Simulation summary

Q: What does DFT (PBEsol) give for FePd3Ag (space group Cmcm)?
A: The electronic density of states near the Fermi level (within about 0.2 eV) is 0.617 states/eV per atom, the spin polarisation of the electronic states near the Fermi level is -49.98 % and the largest local magnetic moment (spin contribution) is 3.309 Bohr magnetons.

Task: estimate the r2SCAN meta-GGA result for Rb3CrO8 (space group #121).
Answer: mean atomic volume 15.9 A^3/atom